Computed values

low-density a-InGaZnO$_{4}$ (ρ = 5.53 g/cm³), In atom (bonded to 5 O; 3.69 Å from the defect) at interstitial H (charge +1; as a hydroxyl; nearest metals In at 2.6 Å, In at 2.6 Å, Zn at 2.8 Å, Ga at 3.0 Å and Ga at 3.0 Å); HSE06 on r2SCAN geometries (remark: such values missed their lab check, which had only other elements; a learned potential made the glass; the sign means little, as η is near 1); quadrupole coupling C_Q of ¹¹⁵In: -269 MHz